{"formula": "zinc tin bromide (ZnSnBr₆)", "case": "ultrathin sheet", "xc": "LDA+U", "electron affinity [eV]": 5.13}